C vacancy near the interface of SiO2 on 4H-SiC(1-100), site coordinated to 4 Si in the 4H-SiC layer, at a distance of 5.6 Å from interface 1 / HISS (remark: one site in one model; shallow levels aren't counted) / stable charge state q at EF = EV (4H-SiC): 2 e / defect charge state with the Fermi level at the conduction band edge of 4H-SiC: -4 e